- tetragonal Mn5Co4Ru (P4/mmm, no. 123): r²SCAN reflectivity at 450 nm 55 %, reflectivity at 550 nm 50 %, reflectivity at 633 nm 46 %, reflectivity at 650 nm 46 %